Formula, Symmetry, Case, Functional, Remark, Result
bare amorphous HfO2, -, "MoCl5 adsorbed on a full inhibitor layer of (dimethylamino)trimethylsilane (bound by SiMe3(NMe2) → SiC3H9* + C2H6N*; 0.8 per nm²), 1.19 nm² cell", rev-vdW-DF2//r²SCAN+rVV10, not checked against measurements; includes a rearrangement of the surface; one patch of a glass that a learned potential made, molecular adsorption energy (negative if bound) -2.69 eV
Mg1 O1, -, "point defect N_O, uncharged, spin moment 1 μB per defect, 1e20 defects per cm³", r²SCAN + T-matrix and Boltzmann transport, this method missed its lab check; leaves out scattering by the defect's spin or reorientation; the change in the bonds probably reaches beyond the atoms calculated, reduction of the lattice thermal conductivity at 300 K 18 %; added thermal resistivity at 300 K 4.0 m K/kW
N1 Ti1, #225, "unsupported 0.64-nm-thick nanosheet with (100) faces, made, thickness of 3 atomic planes", r2SCAN, -, relaxed interlayer spacing (layers 1 and 2 from the top) 2.090 Å; relaxed interlayer spacing (layers 2 and 3 from the top) 2.090 Å
the gas-phase dissociative electron attachment e⁻ + Zr(NCO)(OMe)3 → Zr(NCO)(OMe)2⁻ + OCH3, -, -, ωB97M-V//ωB97X-D3(BJ), not checked against measurements, thermochemical threshold energy at 0 K 4.23 eV
dissociation of adsorbed NH₃ into adsorbed NH₂ and H on F-precovered Mo(110) (7.1 F atoms per nm²), -, lateral cell area: 1.12 nm², optB88-vdW//rev-vdW-DF2, "the same calculation in rev-vdW-DF2 missed its lab check on clean surfaces' barriers; the barrier may be too high, as the path starts above the reactants' lowest state; the layer rearranges into a higher form than its reference, and a lower one may exist; any barrier to entering the layer is left out", energy of the transition state relative to the gas-phase reactant -0.03 eV
Ga1 N1, -, "point defect Liᵢ, q = +1, without phonon-carrier scattering, orientational average", PBEsol (partly with r²SCAN force constants) + T-matrix and Boltzmann transport, the same calculation in r2SCAN missed its lab check on dopants that give free carriers; the defect's scattering is probably a little low, threshold defect concentration (lowering the lattice thermal conductivity at 300 K by 10%) 1.5e+19 cm⁻³; threshold defect concentration (lowering the lattice thermal conductivity at 300 K by 50%) 3.4e+20 cm⁻³
amorphous Ga-Zn oxide (Ga:Zn = 1:5), -, "Zn atom (bonded to 4 O; 3.33 Å from the defect) at an O vacancy holding two H (charge 0; as two H on metals; the missing O was bonded to 4 Zn; nearest metals Zn at 1.7 Å, Zn at 1.8 Å, Zn at 2.8 Å, Zn at 2.9 Å and Zn at 3.7 Å)", r2SCAN, such values missed their lab check; a learned potential made the glass, quadrupole coupling C_Q of ⁶⁷Zn 26.6 MHz; field-gradient asymmetry η 0.80
gas-phase reaction C2H6 → C2H4 + H2, -, -, PBE0-D3(BJ), not checked against measurements, reaction enthalpy at 298 K 156.8 kJ/mol; reaction entropy at 298 K and 1 bar 122 J/(mol K)
HfO₂-covered GaN(0001), -, O atom (bonded to 4 Hf at 2.16 to 2.28 Å; 1.6 Å into the amorphous HfO2 from the interface at the N face (000-1) of GaN) in a stack, r²SCAN ΔSCF on HSE06 geometries, atoms' shifts narrowly missed their lab check; one small model of the interface, core-level O 1s binding-energy shift (relative to the mean line inside the amorphous HfO2) 0.46 eV
beta-Si₃N₄, #176, "V_N–V_Si complex, N site with 3 Si ligands, mean bond length 1.73 Å, net spin moment 3 μB when the charge is +2 and 2 μB when it is +1", HSE06 + one-dimensional multiphonon theory, "the same atoms are lower as another defect; the spin is unsure; a real capture probably passes through an excited state; such values missed their lab check badly, and real capture can be far faster", direct multiphonon capture cross-section at 300 K (hole capture at charge +1) 3.9e-19 cm²; direct multiphonon capture cross-section at 150 K (hole capture at charge +1) 2.7e-20 cm²; direct multiphonon capture cross-section at 450 K (hole capture at charge +1) 1.4e-18 cm²; direct multiphonon capture coefficient at 300 K (hole capture at charge +1) 4.5e-12 cm³/s; activation energy of the capture cross-section near 300 K (hole capture at charge +1) 0.09 eV
In1 P1, -, "point defect Sn_In, q = +1, defect density 1×10²⁰ cm⁻³, without phonon-carrier scattering", PBEsol (partly with r²SCAN force constants) + T-matrix and Boltzmann transport, the same calculation in r2SCAN missed its lab check on dopants that give free carriers, lattice thermal conductivity at 300 K (with only the defect's mass change) 50.9 W/(m K)
"nitrogen incorporated in place of oxygen in an amorphous oxide of In, Ga and Zn in the atomic ratio 1:4:1", -, "where the host O atom was bonded to Zn at 1.96 and 1.98 Å, to Ga at 2.02 Å and to In at 2.17 Å", r2SCAN, "a learned potential made the glass; not checked against measurements, and a related check on crystals missed; a single hole may be bound too weakly; one site in one model; includes a lasting rearrangement of the glass", transition level below conduction band (+1/0) 0.57 eV; transition level above valence band (+1/0) 1.21 eV
YZn5, P6/mmm, r2SCAN structure, PBEsol + Boltzmann transport with a constant mean free path, not checked against measurements, "transverse orbital magnetoresistance Δρ/ρ (averaged over three axes, with field times mean free path at 100 T nm) 2.2 %; transverse orbital magnetoresistance Δρ/ρ (averaged over three axes, with field times mean free path at 1000 T nm) 48 %; longitudinal orbital magnetoresistance Δρ/ρ (averaged over three axes, with field times mean free path at 100 T nm) 1.1 %; longitudinal orbital magnetoresistance Δρ/ρ (averaged over three axes, with field times mean free path at 1000 T nm) 19 %"
"I atom transfer from adsorbed MoI₄ to the Si-terminated (112) surface of tetragonal MoSi₂, leaving MoI₃*", -, -, optB88-vdW//rev-vdW-DF2, this method puts whole depositions too far uphill, reaction energy (each species adsorbed separately) -1.79 eV
dissociation of adsorbed COOH into adsorbed CO and OH on the Si-terminated Mo₃Si(110) surface, -, -, rev-vdW-DF2, not checked against measurements, reaction energy (each species adsorbed separately) -1.10 eV
"a-SiO₂ (1 OH per 6 Si, Si₃₆O₇₅H₆ supercell)", -, "one HCl molecule, saddle point at a single cell's diffusion bottleneck, whose center is 0.51 Å from the closest atom of the guest-free glass, closest contact d(H–O) = 1.60 Å", r²SCAN+rVV10, "the glass is a bond-switching model; the top is approximate, as no saddle converged", Bader charge of the molecule -0.03 e; bond length in the molecule 1.316 Å; largest displacement of an atom of the glass 2.40 Å; strain energy of the glass 1.00 eV
In4 Ni1 Sr1, #63, "geometry optimized at the r²SCAN level, axis convention a < c < b", PBEsol, -, ballistic conductance per area (across the (001) plane) 0.442 ×10¹⁵ S/m²; ballistic conductance per area (across the (100) plane) 0.557 ×10¹⁵ S/m²; ballistic conductance per area (across the (010) plane) 0.369 ×10¹⁵ S/m²; ballistic conductance per area (across the (110) plane) 0.551 ×10¹⁵ S/m²; ballistic conductance per area (across the (101) plane) 0.529 ×10¹⁵ S/m²; ballistic conductance per area (across the (011) plane) 0.444 ×10¹⁵ S/m²
pristine C54 TiSi₂(001), -, "reacted PH3 (split into PH2 (on Si and Ti) and H (on Si and Ti)), adsorbed at a surface density of 0.64 × 10¹⁴ per cm²", r²SCAN on r²SCAN+rVV10 geometries, "the thin slab distorts; the surface is metastable, as it has a lower form; other products may be lower", work function with the adsorbate 3.73 eV
H interstitial in amorphous In-Ga-O (In:Ga = 2:1), -, "simulation cell of 180 atoms, sample ID 5", HISS, "a learned potential made the glass; the activation energy is too high, to judge by measurements; the highest saddle's energy is only estimated", long-range migration barrier from the deepest site (charge +1) 1.33 eV
"H atom transfer from adsorbed W(CH₃)₆ to the Si-terminated (112) surface of tetragonal WSi₂, leaving W(CH₂)(CH₃)₅*", -, -, r²SCAN+rVV10//rev-vdW-DF2, this method puts whole depositions too far uphill, reaction energy (each species adsorbed separately) -1.27 eV
substitutional chlorine impurity (Cl_O) in low-density (5.53 g cm⁻³) amorphous InGaZnO₄, -, "original site bonds O–Ga 1.86 Å, O–Zn 1.96 Å, O–In 2.11 Å, EF = E_CBM, chemical potentials from ½Cl₂ and ½O₂", HSE06 (relaxed in HSE06), a learned potential made the glass; not checked against measurements; one site in one model, formation energy (charge +1) 1.33 eV; formation energy (charge -1) 1.75 eV
cubic BAs, -, "point defect Mo_B, q = -1, defect density 1×10²⁰ cm⁻³, without phonon-carrier scattering", r²SCAN + T-matrix and Boltzmann transport, this method missed its lab check on dopants that give free carriers, mean phonon-defect scattering rate from the mass change alone (1.5 THz) 0.35 ns⁻¹; mean phonon-defect scattering rate from the mass change alone (2 THz) 1.4 ns⁻¹; mean phonon-defect scattering rate from the mass change alone (3 THz) 15 ns⁻¹; mean phonon-defect scattering rate from the mass change alone (4 THz) 94 ns⁻¹; mean phonon-defect scattering rate from the mass change alone (6 THz) 32 ns⁻¹; mean phonon-defect scattering rate from the mass change alone (8 THz) 33 ns⁻¹
non-crystalline In–Ga–Zn oxide with [In]:[Ga]:[Zn] = 1:3:2, -, "O atom (bonded to 2 Ga and 1 Zn; 2.88 Å from the defect) at interstitial H (charge -1; as H on metal; nearest metals Zn at 1.6 Å, In at 2.1 Å, Ga at 2.4 Å, Ga at 3.1 Å and Ga at 3.2 Å)", r2SCAN, such values missed their lab check; a learned potential made the glass; usually not the lowest form at this charge; includes a lasting rearrangement of the glass, quadrupole coupling C_Q of ¹⁷O 5.23 MHz; field-gradient asymmetry η 0.66
first transition state (TS1) for breaking the Si-N bond of the Si3N4 model cluster Si(NH₂)₃-N(SiH₃)₂ with HF in water, -, "3 further explicit waters, etchant at 1 mol/L, associative path; at this point: Si-F forms", ωB97M-V/SMD//B3LYP-D4, -, Si-N Wiberg bond order (bond to the leaving group) 0.75; intrinsic atomic orbital charge on the central Si 1.74 e; intrinsic atomic orbital charge on the leaving N -1.32 e; Si-F Wiberg bond order (forming bond) 0.16